Computed values

With r²SCAN, we obtain for K<sub>4</sub>SiO<sub>4</sub> [P2<sub>1</sub>/c] a bulk-to-shear modulus ratio of 3.06, a longitudinal acoustic velocity of 4.62 km s⁻¹, a transverse acoustic velocity of 2.20 km s⁻¹, an average speed of sound of 2.48 km s⁻¹, a θ<sub>Debye</sub> of 284 K and a glass limit of κ<sub>lat</sub> of 0.75 W/mK.
With r²SCAN, we obtain for MgVAsO<sub>6</sub> [P-31c] a bulk-to-shear modulus ratio of 1.99, a longitudinal acoustic velocity of 7.35 km s⁻¹, a transverse acoustic velocity of 4.03 km s⁻¹, an average speed of sound of 4.49 km s⁻¹, a θ<sub>Debye</sub> of 618 K and a glass limit of κ<sub>lat</sub> of 1.8 W/mK.
With r²SCAN, we obtain for Ca<sub>2</sub>IrGa<sub>6</sub> [C2/m] (remark: metallic, and in good metals electrons carry most of the heat) a bulk-to-shear modulus ratio of 1.93, a longitudinal acoustic velocity of 4.52 km s⁻¹, a transverse acoustic velocity of 2.50 km s⁻¹, an average speed of sound of 2.79 km s⁻¹, a θ<sub>Debye</sub> of 313 K and a glass limit of κ<sub>lat</sub> of 0.76 W/mK.
Calculations on Ta<sub>6</sub>NbMo [Cmmm] with r²SCAN (remark: metallic, and in good metals electrons carry most of the heat) yield a bulk-to-shear modulus ratio of 3.39, a longitudinal acoustic velocity of 4.38 km s⁻¹, a transverse acoustic velocity of 2.01 km s⁻¹, an average speed of sound of 2.27 km s⁻¹, a θ<sub>Debye</sub> of 259 K and a glass limit of κ<sub>lat</sub> of 0.69 W/mK.
With r²SCAN, we obtain for Cu<sub>6</sub>Au<sub>5</sub>In [Cmmm] (remark: metallic, and in good metals electrons carry most of the heat) a bulk-to-shear modulus ratio of 4.66, a longitudinal acoustic velocity of 3.68 km s⁻¹, a transverse acoustic velocity of 1.50 km s⁻¹, an average speed of sound of 1.70 km s⁻¹, a θ<sub>Debye</sub> of 206 K and a glass limit of κ<sub>lat</sub> of 0.62 W/mK.
With r2SCAN+rVV10, we obtain for Ba<sub>3</sub>Ga<sub>2</sub>As<sub>4</sub> [C2/c] a bulk-to-shear modulus ratio of 2.73, a longitudinal acoustic velocity of 3.47 km s⁻¹, a transverse acoustic velocity of 1.72 km s⁻¹, an average speed of sound of 1.93 km s⁻¹, a θ<sub>Debye</sub> of 185 K and a glass limit of κ<sub>lat</sub> of 0.40 W/mK.
Calculations on Sc<sub>3</sub>ZrRu<sub>4</sub> [R-3m] with r²SCAN (remark: metallic, and in good metals electrons carry most of the heat) yield a bulk-to-shear modulus ratio of 2.34, a longitudinal acoustic velocity of 5.68 km s⁻¹, a transverse acoustic velocity of 2.96 km s⁻¹, an average speed of sound of 3.32 km s⁻¹, a θ<sub>Debye</sub> of 388 K and a glass limit of κ<sub>lat</sub> of 1.0 W/mK.
With r²SCAN, we obtain for NiAu2Ga2 [P21/m] (remark: metallic, and in good metals electrons carry most of the heat) a bulk-to-shear modulus ratio of 3.70, a longitudinal acoustic velocity of 3.75 km s⁻¹, a transverse acoustic velocity of 1.67 km s⁻¹, an average speed of sound of 1.88 km s⁻¹, a θ<sub>Debye</sub> of 223 K and a glass limit of κ<sub>lat</sub> of 0.62 W/mK.
Calculations on Sr2IrPd3Ge4 [P-4m2] with r²SCAN (remark: metallic, and in good metals electrons carry most of the heat) yield a bulk-to-shear modulus ratio of 2.93, a longitudinal acoustic velocity of 4.13 km s⁻¹, a transverse acoustic velocity of 2.00 km s⁻¹, an average speed of sound of 2.25 km s⁻¹, a θ<sub>Debye</sub> of 249 K and a glass limit of κ<sub>lat</sub> of 0.63 W/mK.
With r²SCAN, we obtain for Ca2Ir2Sn [Immm] (remark: metallic, and in good metals electrons carry most of the heat) a bulk-to-shear modulus ratio of 2.29, a longitudinal acoustic velocity of 4.15 km s⁻¹, a transverse acoustic velocity of 2.18 km s⁻¹, an average speed of sound of 2.44 km s⁻¹, a θ<sub>Debye</sub> of 258 K and a glass limit of κ<sub>lat</sub> of 0.60 W/mK.
With r²SCAN, we obtain for Ac<sub>2</sub>O<sub>2</sub>Te [I4/mmm] a bulk-to-shear modulus ratio of 1.95, a longitudinal acoustic velocity of 3.65 km s⁻¹, a transverse acoustic velocity of 2.01 km s⁻¹, an average speed of sound of 2.24 km s⁻¹, a θ<sub>Debye</sub> of 229 K and a glass limit of κ<sub>lat</sub> of 0.50 W/mK.
With r²SCAN, we obtain for Nb<sub>3</sub>Zn<sub>3</sub>N [Fd-3m] (remark: metallic, and in good metals electrons carry most of the heat) a bulk-to-shear modulus ratio of 1.69, a longitudinal acoustic velocity of 6.33 km s⁻¹, a transverse acoustic velocity of 3.64 km s⁻¹, an average speed of sound of 4.04 km s⁻¹, a θ<sub>Debye</sub> of 499 K and a glass limit of κ<sub>lat</sub> of 1.3 W/mK.